DFT results

With Eliashberg theory (on r2SCAN's linear response, with PBEsol's spin-orbit correction), we obtain for orthorhombic Sc4BiS2 (space group #63) a Sommerfeld constant from r2SCAN with any spin-orbit coupling correction included of 7.74 mJ/(mol K²), an anisotropic Migdal–Eliashberg critical temperature Tc (r²SCAN, SOC-corrected where applicable) of 0.0 K, an electron-phonon coupling parameter λel-ph of 0.28, an isotropic Eliashberg Tc of 0.0 K, an electron–phonon coupling constant times mean square phonon energy (r2SCAN, including any spin–orbit correction) of 127 meV² and a logarithmic moment ω_log of the Eliashberg spectral function at the r2SCAN level, after any spin-orbit correction of 15.8 meV.

With Eliashberg theory (on r2SCAN's linear response, with PBEsol's spin-orbit correction), we obtain for HfZr2C2 (space group C2/c) a Sommerfeld constant from r2SCAN with any spin-orbit coupling correction included of 7.93 mJ/(mol K²), an anisotropic Migdal–Eliashberg critical temperature Tc (r²SCAN, SOC-corrected where applicable) of 0.6 K, an electron-phonon coupling parameter λel-ph of 0.38, an isotropic Eliashberg Tc of 0.3 K, a λL (clean limit) of 63 nm and a clean-limit coherence length (r2SCAN, with any SOC correction) of 1211 nm.

With r2SCAN with the coupling to phonons, we obtain for Ti4C3N (space group R-3m) a Sommerfeld constant from r2SCAN with any spin-orbit coupling correction included of 3.88 mJ/(mol K²).

Calculations on AlB2-type YB2 (space group P6/mmm) with r2SCAN with the coupling to phonons yield a Sommerfeld constant from r2SCAN with any spin-orbit coupling correction included of 2.84 mJ/(mol K²).